According to MACE-MPA-0 (machine-learned potential), SrPbO₃ (strontium plumbate) (space group Imma, no. 74) has a lowest zone-center optical phonon frequency (negative if imaginary) of -30.65 1/cm. At the PET-OMat-S (machine-learned potential) level, PbCu₂SiTe₄ (space group I222, no. 23) shows a lowest zone-center optical phonon frequency (negative if imaginary) of -47.57 1/cm. At the MACE-MPA-0 (machine-learned potential) level, IrNi12Ga3 (space group P4/mmm) shows a lowest zone-center optical phonon frequency (negative if imaginary) of 68.39 1/cm. According to MACE-MPA-0 (machine-learned potential), Pt₅Rh₃ (space group R3̄m, no. 166) has a lowest zone-center optical phonon frequency (negative if imaginary) of 84.10 1/cm. At the PET-OMat-S (machine-learned potential) level, ordered Ta₀.₅Nb₀.₅S₄ (space group P422, no. 89) shows a lowest zone-center optical phonon frequency (negative if imaginary) of 117.6 1/cm. At the MACE-MPA-0 (machine-learned potential) level, La₂Ni₄AlSi₃ (space group P4̄m2, no. 115) shows a lowest zone-center optical phonon frequency (negative if imaginary) of 80.99 1/cm. According to PET-OMat-S (machine-learned potential), HfPdPb (space group Pnma) has a lowest zone-center optical phonon frequency (negative if imaginary) of 31.91 1/cm. At the PET-MAD-S 1.6 (machine-learned potential) level, NbRuSi (space group P6̄2m, no. 189) shows a lowest zone-center optical phonon frequency (negative if imaginary) of 17.10 1/cm. According to EAM (force field), FeNi5 (space group Cmmm) has a lowest zone-center optical phonon frequency (negative if imaginary) of 186.3 1/cm. At the MEAM (force field) level, Cr3Ni5 (space group Cmmm) shows a lowest zone-center optical phonon frequency (negative if imaginary) of 140.7 1/cm. According to HSE06, LiTiRhGe (space group F4̄3m, no. 216) has a lowest zone-center optical phonon frequency (negative if imaginary) of 205.2 1/cm. At the r2SCAN level, Ru₄CoNi₃ (space group Imm2, no. 44) shows a lowest zone-center optical phonon frequency (negative if imaginary) of 111.3 1/cm. According to PET-MAD-S 1.6 (machine-learned potential), Fr₂NiF₆ (space group Fm3̄m, no. 225) has a lowest zone-center optical phonon frequency (negative if imaginary) of 61.18 1/cm. According to PBEsol, YSc₂Sb₃ (space group I4/mmm, no. 139) has a lowest zone-center optical phonon frequency (negative if imaginary) of 55.82 1/cm. At the r2SCAN level, ordered Mg₀.₅Zn₀.₅Se (space group P6̄m2, no. 187) shows a lowest zone-center optical phonon frequency (negative if imaginary) of -118.2 1/cm. According to r²SCAN+D4, C₂H₅F₆N₂As (space group P2₁/c, no. 14) has a lowest zone-center optical phonon frequency (negative if imaginary) of 35.40 1/cm, a mean high-frequency relative permittivity of 2.128 and a n_∞ (orientational average) of 1.459. At the PBEsol level, HfOS (hafnium oxysulfide) (space group P2₁3, no. 198) (uniaxial strain ε = +3% along [001]) shows a lowest zone-center optical phonon frequency (negative if imaginary) of 99.55 1/cm, a mean high-frequency relative permittivity of 7.327 and a n_∞ (orientational average) of 2.707. At the PET-OMat-S+D3(BJ) (machine-learned potential) level, C₁₀H₁₂Br₂CuN₄O₂ (space group P1̄, no. 2) (at a pressure of 1 GPa) shows a lowest zone-center optical phonon frequency (negative if imaginary) of 48.94 1/cm. At the rVV10 level, C14H10Br4FeS9 (space group P-1) shows a lowest zone-center optical phonon frequency (negative if imaginary) of 13.94 1/cm. According to PET-OMat-S (machine-learned potential), ScCuAl₄Ge₂ (space group R3̄m, no. 166) has a lowest zone-center optical phonon frequency (negative if imaginary) of 75.61 1/cm. At the Stillinger-Weber (force field) level, ZnHgSeTe (space group Pmm2) shows a lowest zone-center optical phonon frequency (negative if imaginary) of 79.29 1/cm. At the MACE-MPA-0 (machine-learned potential) level, Pd6CoNi2Sn3 (space group C2/m) shows a lowest zone-center optical phonon frequency (negative if imaginary) of 56.94 1/cm. At the PET-OMat-S (machine-learned potential) level, SrMgCdSi₂ (space group P4₂/mmc, no. 131) shows a lowest zone-center optical phonon frequency (negative if imaginary) of 54.78 1/cm. At the r2SCAN level, Co₂Pd₂Fe (space group I4mm, no. 107) (remark: doubtful: it relaxed to a cell whose proportions differ from the given one's by over 8%) shows a lowest zone-center optical phonon frequency (negative if imaginary) of 105.5 1/cm.